Simulation summary

According to r2SCAN, a (10-10) slab of Pd (≈14 Å thick, Pd → Rh substitution at the outermost Pd sites) (remark: doubtful) has a largest atomic spin magnetic moment of 0.000 Bohr magnetons. At the PET-OMat-S (machine-learned potential) level, the (010) surface of AgBiS [Pnma] (8.8 Å film) shows a surface energy σ of 0.30 J m⁻². According to r2SCAN+D3(BJ), a two-dimensional crystal of In3GaSe4 (indium gallium selenide) [Pm, monoclinic] (2-layer slab) (remark: doubtful) has a conduction band minimum below the vacuum level of 4.58 eV. At the PBEsol level, Ga4S3Se2Te [P1, triclinic] shows an electron band mass of 0.17 m_e. According to PBE, Cd_Li in LiZnSb (lithium zinc antimonide) [Pmmn, orthorhombic] (+0.5% biaxial strain in the (100) plane, 1/8 doping) has a ΔE_sub of 1.52 eV. According to r2SCAN+D3(BJ), Hf3S5Se [Cm, monoclinic] (remark: doubtful) has an electron band mass of 0.60 m_e. At the PBE+D3(BJ) level, Si_P in wurtzite AlP (on 1 of 18 sublattice sites) (remark: doubtful) shows a net μ_spin per cell of 0.000 Bohr magnetons and a largest atomic spin magnetic moment of 0.000 Bohr magnetons. At the PBEsol level, the Nb-W compound NbW4 [I4/mmm, tetragonal] shows a mean atomic volume of 16.0 A^3/atom. According to PET-OMat-S (machine-learned potential), Ge2HfSi2Ti3 [Pm, monoclinic] has a formation enthalpy of -0.67 eV/atom. At the r2SCAN level, the (11-20) surface of PtPdNi2Si2 [P3m1] (3.9 Å film) shows an electronic density of states near the Fermi level (within about 0.2 eV) of 0.656 states/eV per atom. At the PBE level, the (110) surface of Mo-Ni compound MoNi [P4/mmm, tetragonal] (film thickness 7.4 Å) (remark: doubtful: it includes the strain energy of another functional's geometry) shows a surface energy σ of 2.45 J m⁻². According to PBE+D4, O substituting for Br in Al2Se2ClBr [Pmm2] (under -1.2% of biaxial strain in the (001) plane (on the ordered crystal's own axes), 1 in 4) (remark: doubtful: it includes the strain energy of another functional's geometry) has a ΔE_sub of -0.93 eV. According to PBEsol+D3(BJ), Cl substituting for F in Ca3PbF8 [Pm-3m] (1 in 16) (remark: doubtful: it includes the strain energy of another functional's geometry) has a ΔE_sub of 3.17 eV. According to PET-MAD-S 1.6 (machine-learned potential), the (111) surface of Al-Zn compound Al3Zn [Pm-3m, cubic] (film thickness 9.3 Å) has a surface energy σ of 0.90 J m⁻². According to rSCAN, In3Al5GaN9 (indium aluminum gallium nitride) [P31m, trigonal] (middle pair) (remark: doubtful: it includes the strain energy of another functional's geometry) has an energy of the pair relative to the two isolated defects of 0.011 eV. According to r2SCAN, Va_Sn⁰ (site 1 of 2) in O4SiSn [P2, monoclinic] (36-site supercell) has a net μ_spin per cell of 2 Bohr magnetons and a largest atomic spin magnetic moment of 0.319 Bohr magnetons. According to PBE, a neutral Mn-on-Ga antisite in Heusler Co2MnGa [Fm-3m] (32-atom cell, from the pure elements) has an E_form of 0.79 eV. At the PBEsol level, a neutral Te-on-Sb antisite (next to 2 Se and 4 Te) in Sb4Se3Te3 [P-1] (30-atom cell) shows an average outward breathing displacement of the defect's nearest neighbours of 0.032 Å and a largest displacement magnitude among host-lattice atoms of 0.113 Å. According to PBE, Va_Ge⁰ (site 1 of 2) in C5Ge2Si7 [P1, triclinic] (28-site supercell) has an electronic density of states near the Fermi level (within about 0.4 eV) of 0.134 states/eV per atom. According to PBE, the (11-20) surface of Sn3Ge (tin germanide) [P3m1, trigonal] (9.1 Å thick hydrogen-passivated film) has a nucleus-to-nucleus film thickness excluding hydrogen atoms of 6.929 Å and a closest contact distance among atoms other than hydrogen of 2.673 Å. According to PBE, the (100) surface of La-Ni-Ga-Al compound La2Ni2Ga3Al [Cmmm, orthorhombic] (film thickness 8.5 Å) has a nearest-neighbor distance averaged over all atoms of 2.595 Å, a height difference between the highest and lowest nuclei in the film of 6.594 Å and a shortest nearest-neighbor distance of 2.402 Å. At the WC level, In_Cu in Cu-Al compound Cu2Al3 [P-3m1, trigonal] (on 1 of 12 sublattice sites) shows an electronic density of states near the Fermi level (within about 0.4 eV) of 0.307 states/eV per atom. At the PBEsol level, Bi2OSe2 [P4/nmm, tetragonal] shows a formation enthalpy of -0.68 eV/atom. At the PBE level, the (001) surface of TaNb2C3 (tantalum niobium carbide) [Immm, orthorhombic] (film thickness 14.3 Å) shows an electronic density of states near the Fermi level (within about 0.2 eV) of 0.401 states/eV per atom.